* BiScSeTe2, neutral Se-on-Te antisite (next to 2 Bi and 1 Sc) in a sheet, 20-atom cell, from the pure elements: PBEsol formation energy E_f -0.43 eV
* tetragonal Si2SnGe in P-4m2, neutral Li interstitial defect, 32-atom cell, μi = μi(pure element): SCAN (remark: doubtful: it includes the strain energy of another functional's geometry) formation energy E_f 0.13 eV
* monoclinic InCu7O4 in C2/m, neutral missing Cu atom (site 2 of 4), 24-atom cell, μi = μi(pure element): RPBE (remark: doubtful: it includes the strain energy of another functional's geometry) formation energy E_f -0.23 eV
* WSiC2 in R3m, neutral C vacancy (3-fold site), 28-atom cell, from the pure elements: LDA (remark: doubtful: it includes the strain energy of another functional's geometry) formation energy E_f 1.20 eV
* MgNi4S8 in R-3m, neutral S vacancy (3-fold site), 26-atom cell, from the pure elements: PBE formation energy E_f 0.31 eV
* Mo4S3Se4Te in Pm, neutral Te-on-Se antisite (site 1 of 4), 24-atom cell, from the pure elements: PET-OMat-S+D3(BJ) (machine-learned potential) formation energy E_f 0.82 eV
* VCoNiSi3 in R3m, neutral V vacancy, 24-atom cell, from the pure elements: PBEsol formation energy E_f 2.50 eV
* rhombohedral ScInN2 in R-3m, neutral missing In atom, in-plane biaxial strain of +2%, (0001) orientation (pseudocubic {111}), 28-atom simulation cell, elemental phases as reference: PBEsol (remark: doubtful: it includes the strain energy of another functional's geometry) formation energy E_f 4.80 eV
* HgZn3Se2Te2 in Pmm2, neutral Te vacancy (next to 2 Hg and 2 Zn), 32-atom cell, from the pure elements: MACE-MPA-0+D3(BJ) (machine-learned potential) formation energy E_f 1.44 eV
* monoclinic GeSiO4 in P21, neutral antisite Ge on the Si sublattice, 24-atom cell, μi = μi(pure element): MACE-MPA-0 (machine-learned potential) formation energy E_f 3.64 eV
* monoclinic Pb5HfTi4O15 in Cm, neutral missing Pb atom (site 4 of 5), 25-atom cell, μi = μi(pure element): r2SCAN formation energy E_f 5.43 eV
* cubic Ag3AsS4 in P-43m, neutral Ag self-interstitial, 32-atom cell, μi = μi(pure element): PBE formation energy E_f 0.53 eV
* trigonal Si2CGe in P3m1, neutral antisite Si on the Ge sublattice (site 1 of 3), 36-atom cell, μi = μi(pure element): r2SCAN (remark: doubtful: it includes the strain energy of another functional's geometry) formation energy E_f -0.29 eV
* orthorhombic SnGeO4 in Pmn21, neutral missing Sn atom, 24-atom cell, μi = μi(pure element): rSCAN (remark: doubtful: it includes the strain energy of another functional's geometry) formation energy E_f 12.42 eV
* YScN2 in P-1, neutral N vacancy (next to 3 Sc and 3 Y), 24-atom cell, from the pure elements: SevenNet-0 (machine-learned potential) formation energy E_f 3.87 eV
* trigonal TaSi3C4 in P3m1, neutral antisite C on the Si sublattice (site 1 of 3), 32-atom cell, μi = μi(pure element): PET-MAD-S 1.6 (machine-learned potential) formation energy E_f 4.62 eV